Calculated properties

compound & symmetry & system & theory & ΔE_sub [eV] \\
\hline
Sn3Ge3N8 & Pm & Al substituting for Sn (site 2 of 3), 1 in 6 & PET-OMAD-S (machine-learned potential) & -2.54 \\
sulvanite-type copper vanadium selenide & - & Te_Se, 1 out of 16 & PBEsol & 0.54 \\